transition-state theory on RPBE with PBEsol's prefactor run on single chromium adatom at the B-type step edge, with its triangular microfacet, on rhodium (111) (remark: the same calculation in r2SCAN+rVV10 missed its lab check on barriers; the search for paths was incomplete; a saddle lies slightly off the traced path) finished: per-path rate constant for hopping along the foot of the step at 25 °C = 5.5e+07 s⁻¹, per-path rate constant for hopping along the foot of the step at 100 °C = 4.3e+08 s⁻¹, per-path rate constant for hopping along the foot of the step at 250 °C = 4.4e+09 s⁻¹, per-path rate constant for hopping along the foot of the step at 400 °C = 1.6e+10 s⁻¹
transition-state theory on PBEsol run on a single Fe adatom at a B step (with a triangular microfacet) of Hf(0001) (remark: the same calculation in r2SCAN+rVV10 missed its lab check on barriers; the adatom is metastable, as it's lower once it enters or rearranges the surface; functionals disagree on its spin; only a scale, as the barrier is under 3 kT) finished: per-path rate constant for hopping along the foot of the step at 100 °C = 1.7e+11 s⁻¹, per-path rate constant for hopping along the foot of the step at 250 °C = 3.9e+11 s⁻¹, per-path rate constant for hopping along the foot of the step at 400 °C = 6.2e+11 s⁻¹
transition-state theory on RPBE with r²SCAN+rVV10's prefactor run on Al monomer at a close-packed step on Ir(100) (remark: the same calculation in r2SCAN+rVV10 missed its lab check on barriers) finished: per-path rate constant for hopping along the foot of the step at 25 °C = 3.7 s⁻¹, per-path rate constant for hopping along the foot of the step at 100 °C = 1100 s⁻¹, per-path rate constant for hopping along the foot of the step at 250 °C = 740000 s⁻¹, per-path rate constant for hopping along the foot of the step at 400 °C = 2.7e+07 s⁻¹
transition-state theory on r²SCAN+rVV10 run on Bi monomer at a close-packed step on Ag(100) (remark: this method missed its lab check on barriers) finished: per-path rate constant for hopping along the foot of the step at 25 °C = 7.9e+06 s⁻¹, per-path rate constant for hopping along the foot of the step at 100 °C = 9.2e+07 s⁻¹, per-path rate constant for hopping along the foot of the step at 250 °C = 1.5e+09 s⁻¹, per-path rate constant for hopping along the foot of the step at 400 °C = 7.1e+09 s⁻¹